First-principles data

r2SCAN predicts that ordered Ta₀.₄Nb₀.₆As [#12] has a volume of 19 Å³ per atom.
PET-MAD-S 1.6 (machine-learned potential) gives SnSi₂ [#119] ((110) in-plane biaxial strain of +0.8%) a lowest optical phonon at the zone centre (negative if imaginary) of 71.98 cm⁻¹.
CHGNet 0.3.0 (machine-learned potential) predicts that Pt₂Rh [#164] ((0001) in-plane biaxial strain of +0.75%) (remark: without LO-TO splitting) has a highest zone-center phonon of 155 cm⁻¹.
PET-OMat-S (machine-learned potential) predicts that Ba2TiSnO6 [Fm-3m] has a lowest optical phonon at the zone centre (negative if imaginary) of 117.8 cm⁻¹.
rigid-ion Morse (force field) gives ordered Ge₀.₇₅Si₀.₂₅O₂ [#3] a volume of 9 Å³ per atom.
PBEsol gives SrCsBrCl₂ [#123] (remark: doubtful: it includes the strain energy of another functional's geometry) a formation energy of -2.3 eV per atom.
PBEsol predicts that ordered Hf₀.₅Ti₀.₅O₂ [#115] has a density of 7.845 g/cm³, a mean distance to the nearest neighbour of 1.977 Å, a lattice constant a of 3.467 Å, a lattice constant c of 5.113 Å and a mean distance from the Ti site to its 4 nearest neighbours of 1.953 Å. Measurements on Hf0.5Ti0.5O2 (Pbcn) find a density of 7.21 g/cm³.
PBEsol gives D03 GaFe₃ a bulk modulus of 202 GPa.